With DFT-LDA, we obtain for NbIrCo [P63/mmc] (at 4 GPa) a theoretical band gap of 0.00 eV.
Calculations on BeZn4S4Te [R3m, no. 160] with HSE yield a theoretical lowest direct band-gap energy E_dir of 1.156 eV and a hole effective mass (harmonic mean over directions) of 0.314 m₀.
With DFT-LDA, we obtain for K2C4N4IBr [C2/m, no. 12] (remark: doubtful: it includes the strain energy of another functional's geometry) a heat of formation of 0.06 eV/atom.
Calculations on Sb3Al2PAs4 [R3m, no. 160] with r²SCAN yield a lowest ω_opt(Γ) (< 0 if imaginary) of -25.71 cm^-1.
Calculations on ZrPt2SSe5 [P3m1, no. 156] (uniaxial strain ε = +0.75% along [0001]) with HSE06+D3(BJ) yield a volume of 20.4 Å³ per atom.
Calculations on MgSn5Te6 [C2/m] with PET-OMat-S (machine-learned potential) yield an incompressibility of 39 GPa.
With HSE, we obtain for Sc2Ru4BCSi2 [Amm2] (on the lattice of Sc2Co4BCSi2) a lowest ω_opt(Γ) (< 0 if imaginary) of 106.3 cm^-1.
Calculations on Sr3Bi2Se6 [R-3m, no. 166] (uniaxial strain ε = -1% along [1-100]) with r2SCAN+D3(BJ) yield a volume of 29.6 Å³ per atom.
With r²SCAN, we obtain for Zr2N2O [C2/m, no. 12] a heat of formation of -2.32 eV/atom.
Calculations on Ga2B5As2Sb5 [R3m, no. 160] with r²SCAN yield a lowest ω_opt(Γ) (< 0 if imaginary) of 36.55 cm^-1.
Calculations on ZrAuCuSn [Pmmm, no. 47] with r²SCAN yield a heat of formation of -0.32 eV/atom.
With HSE, we obtain for PtTe5 [Cmmm, no. 65] (under 1.5 GPa) a theoretical band gap of 0.00 eV.
Calculations on Mg2SeTe [R-3m] (+1% uniaxial strain along [1-100]) with GGA-PBEsol yield a strain energy of 0.623 meV per atom and a uniaxial stress (+ tensile, − compressive) of 0.887 GPa.
Calculations on Mg6Pd2Zn [P-3m1, no. 164] with GGA-PBEsol yield an incompressibility of 65 GPa.
With r2SCAN50, we obtain for Zn2Cd4SeTe5 [P3m1, no. 156] (under biaxial strain of -1.5% in the (0001) plane) a theoretical band gap of 3.65 eV.
Calculations on AgPN2 [I-42d] (at 4 GPa) with r²SCAN yield a lowest ω_opt(Γ) (< 0 if imaginary) of 101.6 cm^-1, an average electronic part of the relative permittivity of 5.504, a n_avg (long-wavelength limit, mean over directions) of 2.346 and a linear birefringence (e-ray index minus o-ray index) of -0.058.